[r2SCAN+rVV10] P2O5-SiO2 glass with an atomic ratio Si:P of 8:1 (model composition Si32P4O74), one Ar atom, one amorphous cell, at its Si11P1O12 ring bottleneck, nearest atom 2.11 Å from the center in the gas-free matrix, minimum penetrant–matrix distance Ar–O 2.59 Å (remark: not checked against measurements; the glass is a bond-switching model): barrier to permeation (highest point of the easiest path through the glass, relative to the free gas) = 1.00 eV, barrier to diffusion (highest point of the easiest path through the glass, relative to the lowest site) = 1.27 eV, zero-point correction to the barrier to permeation = 0.02 eV
[LAK on r2SCAN geometries] amorphous form of Ga2O3, O atom (bonded to 3 Ga; 2.51 Å from the defect) at an O vacancy holding two H (charge 0; as two H on metals; the missing O was bonded to 3 Ga; nearest metals Ga at 1.6 Å, Ga at 1.8 Å, Ga at 2.7 Å, Ga at 2.8 Å and Ga at 3.4 Å) (remark: such values missed their lab check; a learned potential made the glass): quadrupole coupling C_Q of ¹⁷O = 4.33 MHz
[DFT-r2SCAN] interstitial O2 in amorphous Ga-Zn-O (Ga:Zn = 1:1), at a site next to a void, relaxing in charge state 0 to triplet O2 with one O not bonded to any metal and the other bonded to Zn at 2.39 Å, Fermi level at the CBM, relative to O2 gas (remark: a learned potential made the glass; not checked against measurements, and a related check on crystals missed; without dispersion; one site in one model): formation energy (charge 0) = 1.05 eV, formation energy (charge -1) = 0.29 eV, formation energy (charge -2) = -0.61 eV
[PBEsol + transition-state theory with r2SCAN vibrations] single Ru adatom on the hcp Ru (10-12) surface, ideal surface with the energetically preferred termination (remark: the same calculation in r2SCAN missed its lab check): log10 of the defect's own diffusion coefficient in cm²/s at 300 °C (along [010]) = -11.9, log10 of the surface mass-transport diffusivity δD in cm³/s at 100 °C (along [010]) = -30.1, log10 of the surface mass-transport diffusivity δD in cm³/s at 300 °C (along [010]) = -23.2, log10 of the surface mass-transport diffusivity δD in cm³/s at 400 °C (along [010]) = -21.2